Task: estimate the r2SCAN meta-GGA result for orthorhombic Co2Bi3O7 [Cmc2_1, No. 36].
Answer: highest spin moment of any atom 2.370 Bohr magnetons